First-principles data

Crystal & Space group & System & Functional & Remark & Result & lab value \\
\hline
Fe7Co2 & P-3m1, trigonal & - & DFT (r2SCAN) & - & max. atomic moment 2.89 Bohr magnetons; Js 2.49 T; unsigned degree of spin polarisation at EF 23 %; energy advantage of parallel spin alignment over the best alternative arrangement 150 meV per magnetic atom & - \\
CuC3N4H5S & P21/c, monoclinic & - & r2SCAN+rVV10 & - & heat of formation 0.04 eV per atom & - \\
FeZn & P4/mmm, tetragonal & - & DFT (r2SCAN) & - & crystallographic density Dx 8.04 g/cm³; signed distance to the hull of all other phases (positive above) 10 meV atom⁻¹; crystal binding energy relative to isolated atoms 3.08 eV per atom; D(EF) 0.40 per eV per atom & - \\
Ca2ZnN2 & I4/mmm, tetragonal & - & DFT (r2SCAN) & - & crystallographic density Dx 3.61 g/cm³; signed distance to the hull of all other phases (positive above) -120 meV atom⁻¹; crystal binding energy relative to isolated atoms 3.91 eV per atom & - \\
ScAlO3 perovskite & Pnma & (100) surface & DFT (r2SCAN) & - & surface energy γ 1.82 J/m2 & - \\
HgAu2SiSe2S2 & C2, monoclinic & - & DFT (r2SCAN) & - & bulk elastic modulus 34 GPa & - \\
MoMnAs2 & Pmn21, orthorhombic & - & DFT (r2SCAN) & - & crystallographic density Dx 7.75 g/cm³; signed distance to the hull of all other phases (positive above) 34 meV atom⁻¹; crystal binding energy relative to isolated atoms 3.99 eV per atom; D(EF) 0.25 per eV per atom & - \\
MgZn3Se4 & I-42m, tetragonal & - & DFT (r2SCAN) & - & crystallographic density Dx 4.72 g/cm³; signed distance to the hull of all other phases (positive above) 11 meV atom⁻¹; crystal binding energy relative to isolated atoms 3.02 eV per atom & - \\
SiBr2Cl2 & C2/c & - & DFT (r2SCAN) & - & high-frequency dielectric constant ε∞ (r2SCAN) 2.72 & - \\
CeMnH4 & Cmcm, orthorhombic & - & DFT (r2SCAN) & - & heat of formation -0.39 eV per atom & - \\
grossite (calcium dialuminate) & - & - & DFT (r2SCAN) & - & heat of formation -3.32 eV per atom & formation enthalpy -950.7 kcal/mol, or -3.436 eV/atom (298 K) \\
NaAlH4 & I41/a & - & DFT (r2SCAN) & - & crystallographic density Dx 1.32 g/cm³; signed distance to the hull of all other phases (positive above) -14 meV atom⁻¹; crystal binding energy relative to isolated atoms 2.54 eV per atom & density 1.28 g/cm³ (tetragonal) \\
InAlN2 & Pna21 & (100) surface & DFT (r2SCAN) & - & ionisation energy 5.38 eV & - \\
Cu2GaBS4 & I-42m, tetragonal & - & r2SCAN+rVV10 & - & crystallographic density Dx 4.34 g/cm³; signed distance to the hull of all other phases (positive above) 40 meV atom⁻¹; crystal binding energy relative to isolated atoms 4.29 eV per atom & - \\
L12 PtCu3 & - & - & DFT (r2SCAN) & - & magnetization M 0.00 μB/atom & - \\
Ba4Bi2O9 & P-1, triclinic & - & DFT (r2SCAN) & - & heat of formation -2.15 eV per atom & - \\
Ba3MoO6 & P21/c, monoclinic & - & DFT (r2SCAN) & - & heat of formation -2.80 eV per atom & - \\
NaCaP & F-43m & - & DFT (r2SCAN) & - & bulk elastic modulus 40 GPa & - \\
SnVO4 & I41md, tetragonal & - & DFT (r2SCAN) & the magnetic order is undecided & magnetization M 0.17 μB/atom & - \\
NiGeO3 & R-3, rhombohedral & - & DFT (r2SCAN) & - & crystallographic density Dx 6.19 g/cm³; signed distance to the hull of all other phases (positive above) 25 meV atom⁻¹; crystal binding energy relative to isolated atoms 4.95 eV per atom & - \\
MgVO3 & Cmcm, orthorhombic & - & r2SCAN+U+rVV10 & - & bulk elastic modulus 122 GPa & - \\
Na5Ni9O16 & P2/m & (10-1) surface & DFT (r2SCAN) & - & surface energy γ 0.71 J/m2 & - \\
orthorhombic BeSiN2 & Pna21 & - & AFQMC on cohesion (with the RPA's size correction) & - & AFQMC cohesive energy 5.92 eV per atom; relative correlation contribution to the cohesive energy 33 % & - \\
Sc3Co8Sn & P3m1 & (0001) surface & DFT (r2SCAN) & - & surface energy γ 1.68 J/m2 & - \\
Na2TaH6 & P-62m & - & DFT (r2SCAN) & - & crystallographic density Dx 4.62 g/cm³; signed distance to the hull of all other phases (positive above) -16 meV atom⁻¹; crystal binding energy relative to isolated atoms 2.91 eV per atom; D(EF) 0.26 per eV per atom & - \\
GaTiTaO6 & P42nm & - & hybrid DFT (HSE06) & - & computed E_gap 3.51 eV & - \\
Ta4MoFe & P4/mmm, tetragonal & - & DFT (r2SCAN) & the magnetic order is undecided & magnetization M 0.00 μB/atom & - \\
α-TeO2 & P41212 & - & diffusion Monte Carlo on cohesion (with LDA's fixed nodes, against r2SCAN+rVV10) & - & DMC correction to the cohesive energy -0.35 eV per atom & - \\
In3VO6 & R-3, rhombohedral & - & r2SCAN+DMFT at 600 K & - & relative DMFT spectral weight of the magnetic ions at the poorer gap edge (taken as 0 for no gap or a gap set by a wide band) 67 % & - \\
RbInTe2 & I4/mcm, tetragonal & - & G0W0 from r2SCAN & - & smallest vertical quasi-particle gap at the G₀W₀ level with an r²SCAN reference 2.76 eV; Eg,dir − Eg (G0W0 on r2SCAN) 0.31 eV & - \\
IrGe & Pnma, orthorhombic & - & DFT (r2SCAN) & - & crystallographic density Dx 14.07 g/cm³; signed distance to the hull of all other phases (positive above) -15 meV atom⁻¹; crystal binding energy relative to isolated atoms 5.84 eV per atom; D(EF) 0.52 per eV per atom & - \\
Zr2ZnC (001) & Cmcm, orthorhombic & - & DFT (r2SCAN) & - & vacuum work function 3.77 eV & - \\